| Formula | Symmetry | Functional | Result |
|---|---|---|---|
| IrGe2 | Fm-3m | rev-vdW-DF2 | formation enthalpy -0.20 eV/atom |
| Rb2As3 | Fmmm | r²SCAN+rVV10 | mass per unit volume 3.81 g/cc; energy relative to the most stable decomposition products -25 meV per atom; cohesive energy Ec 2.70 eV/atom |